With rev-vdW-DF2//r2SCAN+rVV10, we obtain for the etch step H(g) → H (on its neighbour Si), with none of the surface's bonds parted (the first reaction of H• near the Si-Si back bond of (*Si)3SiCl) on Si(111):Cl with one Cl per top Si (1.15 nm² surface cell) (remark: r2SCAN+rVV10 missed its lab check on barriers; another bond may react more easily; semilocal DFT tends to lower or remove radicals' barriers; the saddle may be that of another motion) an activation barrier (from the adsorbed state) of 0.17 eV, a transition-state energy (relative to the separated reactants) of 0.11 eV, a reverse barrier of 0.62 eV and an overall barrier (largest rise from any state to a later one) of 0.17 eV.

Calculations on the reaction O-H* + HfCp2Cl2 → O-Hf(C5H5)Cl2* + CpH (HfCp2Cl2 = dichlorobis(cyclopentadienyl)hafnium) on amorphous SiO₂ with 4.1 OH/nm² (1.45 nm² supercell) with r2SCAN+rVV10 (remark: this method missed its lab check on barriers; a higher saddle may lie on the way; one patch of a glass that a learned potential made; the adsorbed and transition states count from slightly different forms of the surface; the slab has a lower form) yield an activation barrier (from the adsorbed state) of 1.38 eV.

Calculations on the reaction O-H* + HfI4 → O-HfI3* + HI on β-Si₃N₄(0001) with surface group densities of 6.0 nm⁻² (OH) and 6.0 nm⁻² (NH) (1.50 nm² supercell) with r2SCAN+rVV10 (remark: this method missed its lab check on barriers; a lower path may exist; includes a surface proton's move; the slab has a lower form) yield an activation barrier (from the adsorbed state) of 1.70 eV.

With RPBE//r2SCAN+rVV10, we obtain for the etch step H2O2(g) → H2O (near the surface, with no covalent bond to it) + O (on its neighbour Si and the site's own Ge), with the surface's Si-Ge (the named bond) parted (the first reaction of H2O2 near the Ge-Si dimer bond of (*Ge)2(*SiH)GeH) on Si₀.₅Ge₀.₅(100)(2×1) with one H per dimer atom (1.22 nm² surface cell) (remark: r2SCAN+rVV10 missed its lab check on barriers; another bond may react more easily; one random arrangement of the alloy) an activation barrier (from the adsorbed state) of 0.69 eV, a transition-state energy (relative to the separated reactants) of 0.78 eV, a reverse barrier of 4.72 eV and an overall barrier (largest rise from any state to a later one) of 0.78 eV.